First-principles data

At the harmonic transition-state theory on rev-vdW-DF2 level, the reaction Mo(acac)* → Mo(CH3C(O)CHC(CH2)O)* + H* on Mo(111) (acac: acetylacetonate) (remark: this method missed its lab check on barriers) shows a log10 of the forward rate constant in s⁻¹ (200 °C) of 9.0, a log10 of the forward rate constant in s⁻¹ (300 °C) of 9.6, a log10 of the forward rate constant in s⁻¹ (400 °C) of 10.1 and a log10 of the backward rate constant in s⁻¹ (300 °C, per site at unit coverages) of 3.7.